According to GGA-PBE, delta-dinickel silicide(100) (t_film = 9.8 Å) has a density of states within about 0.2 eV of the Fermi energy of 0.487 states/eV per atom.
According to GGA-PBE, a two-dimensional structure of monoclinic ordered ZrSSe₀.₅Te₀.₅ in No. 6 (2 layers thick) (remark: doubtful) has a density of states within about 0.2 eV of the Fermi energy of 0.129 states/eV per atom.